Simulation summary

1. antiperovskite Mn$_3$RhN: r2SCAN orbital-resolved DOS at E$_F$ for Mn 3d (eV⁻¹ per Mn atom) 0.38, orbital-resolved DOS at E$_F$ for Rh 4d (eV⁻¹ per Rh atom) 0.38, orbital-resolved DOS at E$_F$ for N 2p (eV⁻¹ per N atom) 0.064
2. TaNi$_{14}$Zn (space group #123): r2SCAN orbital-resolved DOS at E$_F$ for Ta 5d (eV⁻¹ per Ta atom) 0.40, orbital-resolved DOS at E$_F$ for Ni 3d (eV⁻¹ per Ni atom) 1.01, orbital-resolved DOS at E$_F$ for Zn 3d (eV⁻¹ per Zn atom) 0.012
3. V$_2$WMn (space group #123): r2SCAN orbital-resolved DOS at E$_F$ for V 3d (eV⁻¹ per V atom) 0.37, orbital-resolved DOS at E$_F$ for W 5d (eV⁻¹ per W atom) 0.24, orbital-resolved DOS at E$_F$ for Mn 3d (eV⁻¹ per Mn atom) 0.31
4. MnPd$_5$Zn$_2$ (space group #139): r2SCAN orbital-resolved DOS at E$_F$ for Mn 3d (eV⁻¹ per Mn atom) 0.096, orbital-resolved DOS at E$_F$ for Pd 4d (eV⁻¹ per Pd atom) 0.13, orbital-resolved DOS at E$_F$ for Zn 3d (eV⁻¹ per Zn atom) 0.005
5. Mn2Si (space group P-62m): r2SCAN orbital-resolved DOS at E$_F$ for Mn 3d (eV⁻¹ per Mn atom) 0.40, orbital-resolved DOS at E$_F$ for Si 3p (eV⁻¹ per Si atom) 0.14
6. ZrCo$_2$Zn$_{20}$ (space group #227): r2SCAN orbital-resolved DOS at E$_F$ for Zr 4d (eV⁻¹ per Zr atom) 0.78, orbital-resolved DOS at E$_F$ for Co 3d (eV⁻¹ per Co atom) 0.90, orbital-resolved DOS at E$_F$ for Zn 3d (eV⁻¹ per Zn atom) 0.006
7. ZrRh$_4$Zn$_2$In (space group #123): r2SCAN orbital-resolved DOS at E$_F$ for Zr 4d (eV⁻¹ per Zr atom) 0.20, orbital-resolved DOS at E$_F$ for Rh 4d (eV⁻¹ per Rh atom) 0.23, orbital-resolved DOS at E$_F$ for Zn 3d (eV⁻¹ per Zn atom) 0.005, orbital-resolved DOS at E$_F$ for In 5s (eV⁻¹ per In atom) 0.006, orbital-resolved DOS at E$_F$ for In 5p (eV⁻¹ per In atom) 0.15
8. Mg$_2$Pt$_9$Cu (space group #123): r2SCAN orbital-resolved DOS at E$_F$ for Pt 5d (eV⁻¹ per Pt atom) 0.88, orbital-resolved DOS at E$_F$ for Cu 3d (eV⁻¹ per Cu atom) 0.28